According to r2SCAN, Ba4Au2CuAgAs4 (Imm2) has an average distance from Ag to its 3 nearest neighbors of 2.693 Å.